{"compound": "Pb-doped tetragonal (P42/nmc) HfO2 with Pb on 6.25% of cation sites and compensating vacancies on 3.12% of O sites", "system": "stress-free, one quasi-random Hf30Pb2O62 cell", "method": "r2SCAN+rVV10", "remark": "the tetragonal cell is distorted, and is tetragonal only on average", "ECN(Pb)": 6.0, "mean bond length of lead atoms [Å]": 2.444, "ECN(Hf)": 6.6, "mean bond length of hafnium atoms [Å]": 2.131, "ECN(O)": 3.4, "mean bond length of oxygen atoms [Å]": 2.138}